Computed values

* tetragonal AlCu4Sc5 (P4/mmm): r²SCAN DOS near EF (about ±0.2 eV) 0.650 states/eV per atom
* orthorhombic Nb6PbS16 (Amm2): r²SCAN formation enthalpy -0.81 eV/atom
* orthorhombic C18Br6 (Fdd2), under 4.5 GPa: rVV10 calculated min. direct gap 1.189 eV
* Mg6Pd2AlGa (Pmm2), +1% uniaxial strain along [010], other dimensions held: HSE12s calculated VBM–CBM gap 0.00 eV
* triclinic PdS6Br2 (P-1), uniaxial [001] strain of +1%, laterally clamped: SCAN calculated VBM–CBM gap 1.29 eV
* tetragonal CuIr3Zr2Si4 (P-4m2): OFR2 DOS near EF (about ±0.2 eV) 0.430 states/eV per atom
* tetragonal In3Sc4N7 (I4/mmm), under 3 GPa: r²SCAN harmonic mean of the directional hole effective masses 0.501 m_e, median optical excitation energy 5.615 eV
* orthorhombic lead(II) zirconate (Amm2): GGA-PBEsol formation enthalpy -2.54 eV/atom